| compound | space group | method | remark | single-crystal elastic constant C44 [GPa] | single-crystal elastic constant C55 [GPa] | single-crystal elastic constant C66 [GPa] |
|---|---|---|---|---|---|---|
| orthorhombic C$_{6}$H$_{4}$Cl$_{2}$N$_{2}$Ni | Pnma | r²SCAN+rVV10 | elastically unstable | -1.6 | 6.3 | 0.4 |